Ba₃Au₄Se₄F₂ [Fmmm, orthorhombic] by r²SCAN+rVV10 → E_f -1.7 eV/atom